Computed values

With rev-vdW-DF2, we obtain for NaCl-type LaSb (remark: doubtful) an average DOS within approximately ±0.2 eV of the Fermi level of 0.131 states/eV per atom.